Simulation summary

PBE run on WRuO4, (100) film, about 10 Å thick ({110} on the underlying tetragonal axes) finished: lattice parameter along the a axis = 2.825 Å, lattice parameter b = 6.902 Å, ⟨dNN⟩ = 1.928 Å, distance between the outermost atomic planes = 9.813 Å